First-principles data

formula & space group & theory & shear modulus μ [GPa] & Young's modulus [GPa] & transverse contraction ratio & theoretical density [g/cm³] & bulk modulus [GPa] & universal elastic anisotropy index \\
\hline
MgIn3Bi & P-1, #2 & r²SCAN+rVV10 & 9.7 & 26.9 & 0.39 & 7.31 & 39.5 & 1.3 \\